Task: estimate the PBEsol result for the band of the rock of SiH2 bonded to C and Ge (mixed with the rock of CH3 bonded to Si; one mode per cell) at the reacting site after the step SiH3CH3(g) → SiH2CH3* + H* (at the two atoms of one dimer (bare Ge and bare Ge)) on otherwise hydrogen-saturated 2×1 silicon (001) surface (2.4 nm² supercell) (remark: not checked against measurements; the product may have lower forms).
Answer: infrared intensity (per cell, field normal to the surface) 0.8 km/mol

Q: What does r²SCAN+rVV10 give for the band of the symmetric C-H stretch of CH3 bonded to O (2 modes per cell) at the reacting site after the step O-H* + SiPh(OMe)3 → O-SiPh(OMe)2* + MeOH on amorphous SiO2 surface model (OH coverage = 4.1 nm⁻²) (1.5 nm² supercell) (remark: not checked against measurements; one small patch, and a learned potential made the glass; the product may have lower forms)?
A: The infrared intensity (per cell, field normal to the surface) is 25 km/mol.